Simulation summary

crystal & theory & remark & relative energy of substitutional H, referenced to the most stable H state there [eV] & interstitial H energy relative to the most stable H site there [eV] \\
\hline
H diffusion along the Σ13 (31-40)[0001] symmetric tilt grain boundary in hcp Ru & DFT-PBEsol & the same calculation in r2SCAN missed its lab check & 1.16 & 0.00 \\